Simulation summary

| Formula | Case | Functional | Remark | Log10 of the forward rate constant in s⁻¹ (200 °C, per site at unit coverages) | Log10 of the forward rate constant in s⁻¹ (300 °C, per site at unit coverages) | Log10 of the forward rate constant in s⁻¹ (400 °C, per site at unit coverages) | Log10 of the backward rate constant in s⁻¹ (300 °C, per site at unit coverages) |
|---|---|---|---|---|---|---|---|
| the reaction Co(iPr-amd)2* + H* → Co(iPr-amd)* + HiPr-amd* on Si-terminated CoSi2(111) | HiPr-amd: N,N'-diisopropylacetamidine, iPr-amd: N,N'-diisopropylacetamidinate | harmonic transition-state theory on r2SCAN+rVV10//rev-vdW-DF2 | the same calculation in rev-vdW-DF2 missed its lab check on barriers; the path may rise further; the barrier may be far too high, as the path may not begin at the reactant's lowest pose; only an estimate, as no saddle converged | -3.2 | -0.1 | 2.1 | -16.4 |